DFT results

Task: estimate the optB88-vdW//rev-vdW-DF2 result for the dissociation of adsorbed Si₃H₈ into adsorbed SiH₃SiH₂SiH₂ and adsorbed H on the Si-terminated (011) surface of PtSi (b < a < c setting) precovered with 5.1 F per nm² (supercell area of 1.58 nm²) (remark: the same calculation in rev-vdW-DF2 missed its lab check on clean surfaces' barriers; it may split as it lands).
Answer: ETS − EIS, with the adsorbed reactant as initial state 0.48 eV

Q: What does DD-RSH-CAM give for Cu on In's site in InAl3As4 (space group P-43m) (an ordered alloy) (remark: may be too deep; this method missed its lab check on levels)?
A: The luminescence band width at room temperature for capture of an electron by the defect with charge -1 is 0.23 eV.

Q: What does DD-r2SCAN give for a nearest-neighbor Sn_Ga–Hᵢ pair in hexagonal gallium nitride (total spin moment of 1 μB in the +1 charge state and 0 μB in the 0 charge state, with a metastable structure in the 0 charge state) (remark: one charge is never the lowest (negative U))?
A: The (0/+1) CTL above the VBM is 2.38 eV and the (0/+1) CTL below the CBM is 1.32 eV.

Task: estimate the r²SCAN result for diffusion of the interstitial Cu along the Σ7 (321)[-111] symmetric tilt grain boundary in rock-salt TiN (remark: not checked against measurements; a path might leave an antisite behind; may depend on the cell's width).
Answer: migration barrier Em, [14̄5] direction 4.16 eV, migration barrier along the easiest direction, referenced to bulk 1.21 eV and migration barrier in the easiest direction minus the bulk's, plus the segregation energy -4.54 eV

Q: What does r2SCAN on HSE06 geometries give for a nearest-neighbor V_Ge–Fᵢ pair in diamond-cubic germanium (charge state -1, total spin S = 1, near-Cs symmetry, experimental lattice constants) (remark: the ground state is unsure; probably depends on the cell's size)?
A: The sum of F atomic spin populations is 0.05 electrons and the sum of Ge atomic spin populations is 1.95 electrons.

Task: estimate the LDA on r2SCAN+rVV10 geometries result for a shorted FeCAP made of (111)-oriented Pca21 HfO₂ and Ru(0001) electrodes (t = 10 cation layers, hcp Ru strained to film, monodomain, abrupt interfaces, P = 0 for cubic fluorite) (remark: the same calculation in HSE06 missed its lab check).
Answer: electron barrier height for polarization directed away from the interface 1.73 eV, electron barrier height for polarization directed toward the interface 1.96 eV, hole barrier height for polarization directed away from the interface 2.55 eV and EF − EV at the interface that the polarisation points towards 2.32 eV

Q: What does r2SCAN+rVV10 + transition-state theory with a kT/h prefactor give for trivalent Si center back-bonded to two Si atoms and one O atom near the Si(001)/Al₂O₃ interface (0.6 Å into the Si from interface 1, the upper (001) face of Si against Al2O3, total charge 0, reaction: Si-H + NH3 → Si-NH2 + H2) (remark: one path at one site in one model; the bonds that change differ from those named; not checked against measurements)?
A: The log10(k_forward [s⁻¹]), ZPE included, at 125 °C is 1.1 and the log10(k_forward [s⁻¹]), ZPE included, at 400 °C is 6.2.

Task: estimate the PBE0-D3(BJ) on r2SCAN+rVV10 geometries result for one NO molecule in amorphous phase of As₂Se₃ (most favorable site in one cell, center to nearest glass atom 2.8 Å before insertion, shortest contact after insertion 2.75 Å for N–Se) (remark: not checked against measurements; a learned potential made the glass; the search can miss sites where the gas takes an electron or reacts).
Answer: solution energy E_sol (gas-phase reference, negative = bound) -0.16 eV